DFT results

We ran r2SCAN with HSE06 band edges on the interface between Sb and ZnSe(110) (remark: this method failed a lab check: a barrier's change between two contacts on one III–V crystal; this method failed a lab check: a barrier's change between two nitrides or other such compounds on Si or Ge) and found that its φ_Bn is 1.01 eV and its φ_Bp is 1.28 eV. In experiments on Sb on ZnSe, the Schottky barrier for electrons is 1.34 eV (300 K, n-type, highest reported value). We ran r2SCAN with HSE06 band edges on the interface between crystalline Re3Ir and a-HfO2 (remark: a learned potential made the glass; doubtful) and found that its φ_Bp is 3.506 eV. When tetragonal CuAlTe2(110) on top of tetragonal AlInAs2(100) [zincblende (110)], fit 3 is calculated with r2SCAN+rVV10 with HSE06 band edges (remark: this method missed its lab check), the valence band discontinuity ΔE_v (positive if higher in the film) is 0.07 eV and the conduction band discontinuity ΔE_c (positive if higher in the film) is 0.79 eV. When the cubic LaBi(100)/cubic Cr(100) interface is calculated with r2SCAN+rVV10, the work of separation (WoS) is 1.58 J/m2, the closest atomic contact across the interface is 2.77 Å and the contact potential difference is 0.01 eV.